* C DB with three Si nearest neighbours near the interface of SiO$_{2}$/4H-SiC, polar faces, 0.8 Å into the 4H-SiC from interface 2, the C face, (000-1), of 4H-SiC against SiO2, total charge -1, reaction: C-H + H in a bond of the channel → bare C + H2: hybrid DFT (HSE06) (remark: one path at one site in one model; this method missed its lab check) energy of the initial state relative to the neutral dangling bond alone, H2 in the gas and an electron at the conduction edge of 4H-SiC -0.87 eV, energy of the transition state relative to the neutral dangling bond alone, H2 in the gas and an electron at the conduction edge of 4H-SiC 0.28 eV, energy of the final state relative to the neutral dangling bond alone, H2 in the gas and an electron at the conduction edge of 4H-SiC -0.63 eV